| crystal | system | method | mean Born effective charge of Zn (perpendicular to c) [e] | mean Born effective charge of Zn (along c) [e] | mean Born effective charge of Cd (perpendicular to c) [e] | mean Born effective charge of Cd (along c) [e] | mean Born effective charge of O (perpendicular to c) [e] | mean Born effective charge of O (along c) [e] |
|---|---|---|---|---|---|---|---|---|
| wurtzite ZnO with Cd on 25% of the cation sites | (0001) film at -3% biaxial strain, one quasi-random Zn36Cd12O48 cell | r²SCAN+rVV10 | 2.10 | 2.23 | 2.19 | 2.34 | -2.12 | -2.26 |